| crystal | symmetry | system | method | lowest optical phonon at the zone centre (negative if imaginary) [cm⁻¹] |
|---|---|---|---|---|
| rhombohedral SrCa₃Pb₆Ga₂ | R3m, no. 160 | - | r2SCAN | -31.20 |
| tetragonal NiSn₄ | I4/mmm, no. 139 | -1.2% biaxial strain in the (001) plane | r2SCAN | 37.26 |